{"formula": "an extra Co atom in amorphous SiO2 of ordinary density, built by bond switching", "case": "charge 0, mean over cells", "xc": "r2SCAN", "remark": "the glass is a bond-switching model", "Bader charge of Co in the initial state of the migration [e]": 0.43, "total magnetisation at the starting point of the migration path [μ_B]": 1, "nearest-neighbour distance of Co in the initial state of migration [Å]": 1.75, "distortion energy of the amorphous matrix in the initial state of migration [eV]": 4.97}
{"formula": "hydroxylated wurtzite ZnO(0001) (5.6 bridging OH/nm²)", "case": "surface Zn atom (bonded to 4 O; 1.3 Å below the adsorbate-free surface's top heavy atom; one of 2 alike) beside the adsorbed product of the step O-SnMe3* + H2O → O-SnMe2(OH)* + CH4 (earlier: SnMe4 binds at O-H and loses Me as CH4), θ = 0.92 nm⁻²", "xc": "PBEsol ΔSCF on r2SCAN+rVV10 geometries", "remark": "its lab check passed, but had no case like this; the slab has an unscreened polarization field; the slab's own field lowers the top's lines by roughly 0.2 eV against the substrate's; the product may have lower forms", "Zn 2p3/2 BE shift from the substrate signal [eV]": 0.34}
{"formula": "the reaction Al(C2H5)3* → Al(C2H5)2* + C2H5* on Al-terminated Al3Ti(110) precovered with 7.1 Br per nm²", "case": "1.4 nm² cell", "xc": "RPBE//rev-vdW-DF2", "remark": "the layer has a lower arrangement that the search missed; the surface itself rearranges; the search may have missed a lower arrangement of the layer; may include a further rebuilding of the surface; only an estimate, as no saddle converged", "apparent activation energy relative to the gas-phase reactant [eV]": 2.60}
{"formula": "otherwise clean GaAs(110)", "case": "reaction CH3* + H* → CH4(g) (recombinative desorption) at two bonded surface atoms (Ga-CH3 and P-H), 1.35 nm² cell", "xc": "r2SCAN+rVV10", "remark": "this method missed its lab check on barriers; a higher saddle may lie on the way", "E_a [eV]": 1.85, "barrier for the back reaction of the adsorbed products [eV]": 1.85}
{"formula": "α-quartz SiO2", "sg": "P3221", "case": "P_{Si}–B_{Si}, total spin moment of 1 μB in the +1 charge state and 0 μB in the 0 charge state, with a metastable structure in the 0 charge state", "xc": "HSE06 + one-dimensional multiphonon theory", "remark": "near or past the s-wave limit, so it only shows fast capture; such values missed their lab check badly, and real capture can be far faster", "hole capture cross-section σ_p at room temperature via direct multiphonon emission, defect charge q = 0 before capture [cm²]": 5.2e-14, "hole capture cross-section σ_p at 150 K via direct multiphonon emission, defect charge q = 0 before capture [cm²]": 7.8e-14, "hole capture cross-section σ_p at 450 K via direct multiphonon emission, defect charge q = 0 before capture [cm²]": 3.9e-14, "C_p (300 K, direct multiphonon capture, defect charge q = 0 before capture) [cm³/s]": 3e-07, "local Arrhenius activation energy of the cross-section for capturing a hole at charge 0, near 300 K [eV]": -0.02}
{"formula": "zinc-blende SiGe", "case": "P_{Si}–P_{Ge}, an ordered alloy, charge 0, C3v symmetry, atom: the defect's P nearest to Si, with 3 Si as neighbours", "xc": "r2SCAN", "largest principal self-force constant with all other atoms frozen [eV/Å²]": 15.2, "on-site force constant along the intermediate principal axis (all other atoms fixed) [eV/Å²]": 15.2, "on-site IFC (softest axis, other atoms fixed) [eV/Å²]": 3.50}
{"formula": "unmodified RuO2 (110) surface", "case": "ordered monolayer of the sulfonic acid C6H6O3S (R-SO3H → RSO3* + H*, R = phenyl, H* on a surface anion), 2-molecule cell, 5.1 molecules/nm²", "xc": "optB88-vdW on rev-vdW-DF2 geometries", "remark": "not checked against measurements; r2SCAN+rVV10's magnetism here may be an artefact; noisy by about 0.05 eV", "work function Φ of the uncoated substrate [eV]": 5.75}
{"formula": "amorphous In-Zn oxide (In:Zn = 1:1)", "case": "O atom (bonded to 1 In and 3 Zn; 2.77 Å from the defect) at interstitial H (charge -1; as H on metal; nearest metals In at 1.8 Å, In at 1.9 Å, Zn at 2.9 Å, Zn at 3.0 Å and Zn at 3.2 Å)", "xc": "r2SCAN", "remark": "such values missed their lab check; a learned potential made the glass; usually not the lowest form at this charge", "¹⁷O QCC (C_Q) [MHz]": 2.27, "η (EFG)": 0.68}
{"formula": "V", "sg": "Im-3m", "case": "F trapped at a vacancy", "xc": "r2SCAN", "remark": "not checked against measurements; run without spin, though r2SCAN would give the crystal moments", "log₁₀(N_vac/N_host) for a trapped F fraction of 0.5 at T = 100 °C": -17.8, "log₁₀(N_vac/N_host) for a trapped F fraction of 0.5 at T = 400 °C": -10.0, "log₁₀(N_vac/N_host) for a trapped F fraction of 0.5 at T = 800 °C": -6.4}
{"formula": "α-Al2O3", "sg": "R-3c", "case": "Y_{Al}–F_{O}, charge 0, spin 1/2, about C1 symmetry, nucleus: O with 4 Al at 1.85 to 1.96 Å, 3.53 Å from the atom with the most spin", "xc": "HSE06", "remark": "this charge is never the stable one", "¹⁷O HFC principal value A_ii (lowest in magnitude) [MHz]": -60.8, "¹⁷O principal hyperfine coupling constant (middle by magnitude) [MHz]": -60.9, "¹⁷O HFC principal value A_ii (greatest in magnitude) [MHz]": -73.7, "core correction A_1c to the ¹⁷O Fermi-contact hyperfine coupling [MHz]": 2.16}
{"formula": "uncovered monoclinic HfO2 (-111)", "case": "ligand transfer O* + SiF4 → O-SiF3* + F*, which hands F to a top Hf atom (originally bonded to 6 O), 1.31 nm² surface cell", "xc": "RPBE//r2SCAN+rVV10", "remark": "not checked against measurements", "adsorption energy before reaction (negative if bound) [eV]": -0.49, "reaction energy relative to the separated reactants [eV]": -0.66, "best-site reaction energy, ΔE_r, with the separated reactants as the zero of energy [eV]": -0.79}
{"formula": "Si_2O≡Si• dangling bond with added NH2, near the HfO2/Si(001) interface", "case": "0.6 Å from the bottom HfO2/Si(001) interface (interface 2), on the Si side", "xc": "r2SCAN", "remark": "one site in one model; the passivant also bonds to other atoms; its depth differs with its charge; this method missed its lab check", "N–H bond length in charge state 0 [Å]": 1.016, "harmonic N-H stretch frequency at charge 0 [1/cm]": 3502, "anharmonic N-H stretch wavenumber, charge state 0 [1/cm]": 3354, "harmonic N-D stretch wavenumber at charge state 0 [1/cm]": 2559, "anharmonic N–D stretching-mode wavenumber (q = 0) [1/cm]": 2479}